Calculated properties

Formula  Symmetry  System  Functional  Result
AlB2N3  I-4m2  Si substituting for Al, 1 in 5  DFT (PBEsol)  energy of substitution 2.1 eV
ordered InP0.5As0.5  I-42d  (110)-oriented surface, 6.3 Å slab  HSE06@PBE  calculated direct gap Eg,dir 1.394 eV